Calculated properties

We ran SevenNet-l3i5+D3(BJ) (machine-learned potential) on ferroelectric orthorhombic HfO2 and found that its total energy with respect to the P21/c structure is 18.87 meV per atom. When PtPdF8 in C2 is calculated with HSE03, the calculated min. direct gap is 1.760 eV.